Crystal	Space group	Method	Incompressibility [GPa]
Ir1 Rh1	No. 166	r2SCAN meta-GGA	333
KY(CO3)2	C2/c	r2SCAN meta-GGA	62